When TDMAH adsorbed on clean Pt(111) (coverage 0.94 per nm², intact) is calculated with rev-vdW-DF2, the shortest adsorbate–surface Hf–Pt distance is 2.82 Å.